Calculated properties

Calculations on the initial uptake of MoCl5 after the inhibitor trimethoxy(propyl)silane (100 Pa; a full layer wherever it stays) on hydrogen-terminated silicon (100) (2×1, one hydrogen per dimer atom) compared to amorphous SiO2 with 4.1 OH groups per square nanometer (precursor at 10 Pa) with transition-state theory on optB88-vdW//r²SCAN+rVV10 (no better than guessing on published processes) (remark: r2SCAN+rVV10 missed its lab check on sticking probabilities; first steps on ideal surfaces, not a film's selectivity; one patch of a glass that a learned potential made; the slab has a lower form; this approach missed its lab check on selectivity; uptake on SiO2 may be too low) yield a base-10 logarithm of the ratio of uptake rates on H-passivated Si versus SiO2 at 250 °C of 17.2, a base-10 logarithm of the ratio of uptake rates on H-passivated Si versus SiO2 at 400 °C of 13.5 and a base-10 logarithm of the ratio of uptake rates on H-passivated Si versus SiO2 at 550 °C of -3.0.